DFT results

Sc₄Hf₃ZrN₈ (R3̄m), P-for-N substitution (P_N) (next to 2 Hf, 3 Sc and 1 Zr), substitution level 1/16; SOGGA; density of states within about 0.4 eV of the Fermi level: 0.236 states/eV per atom
V₂MoAu (P4/mmm), neutral vanadium on the Au site, supercell size: 32 atoms; HISS (remark: doubtful: the cells may be in different spin or electronic states, so their differences needn't come from the stated change); density of states within about 0.4 eV of the Fermi level: 0.728 states/eV per atom
HfAuAl (P-6m2), neutral Hf vacancy, 36-atom cell; r²SCAN (remark: doubtful); density of states within about 0.4 eV of the Fermi level: 0.504 states/eV per atom
In₂BSb₃ (I4̄m2), Bi-for-Sb substitution (Bi_Sb) (next to 2 B), substitution level 1/15; v2-sregTM; density of states within about 0.4 eV of the Fermi level: 0.161 states/eV per atom